Computed values

compound & space group & system & functional & V/N [Å³ per atom] \\
\hline
ordered Sn$_{0.5}$Ge$_{0.5}$ & Fmmm & ε$_{biax}$ = +1.5% in the (001) plane & MACE-MPA-0 (machine-learned potential) & 24.0 \\